Computed values

| crystal | space group | functional | volume [Å³ per atom] |
|---|---|---|---|
| TiRhAg2 | I4/mmm, No. 139 | MACE-MPA-0 (machine-learned potential) | 16 |